First-principles data

With optB88-vdW, we obtain for Ni5Al3 (Cmmm) (biaxial ε∥ = +3%, (010) plane) a V/N of 12 A^3/atom.